DFT results

Formula  Space group  Case  Functional  Electronic DOS in a window of about ±0.4 eV centered on the Fermi energy [states/eV per atom]
Cu4In2ScTi  P4/mmm, tetragonal  neutral vacant In site (site 1 of 2), 32-atom supercell  MS-B86bl  0.416
SnSi7  P21/m  -  rVV10  0.141
ordered Sn0.1875Ge0.8125  Cm, monoclinic  -  revTPSS  0.125
Pt5ScSi  P4/mmm, tetragonal  neutral Pt-on-Si antisite defect, 28-atom supercell  TM  0.512